{"compound": "spinel CoRh2O4", "system": "element: O, hole: whole", "method": "r2SCAN+U, with a whole hole", "O K-edge position E_0 (first inflection, r2SCAN+U) [eV]": 531.0, "r2SCAN+U first-peak energy in O K-edge XAS [eV]": 531.5, "σ_abs at the first O K-edge peak (r2SCAN+U) [Mb]": 1.808, "r2SCAN+U energy of the oxygen K-edge absorption maximum [eV]": 531.5}